Computed values

palladium segregated at the Ru(0001)∥O-terminated α-quartz SiO2(0001) coincidence interface, Ru-site substitutional solute 0.7 Å off the interface plane, 1 solute per 0.82 nm², 13:4 surface-cell ratio, 13.9° in-plane rotation, SiO2 under -0.9% and -0.9% strain; r2SCAN (remark: not checked against measurements; an idealized interface, with no sites tried inside the SiO2); E_seg vs. substitutional solute in bulk Ru (E_seg < 0: segregation favored) -0.56 eV
gas-phase formation of W(CH3CH2O)Cl4 and HCl from WCl5 and CH3CH2OH by protonolysis; ωB97X-D3(BJ); Δ_rS(298 K, 1 bar) -11.6 J/(mol K); vibrational zero-point term in Δ_rH -9.5 kJ mol⁻¹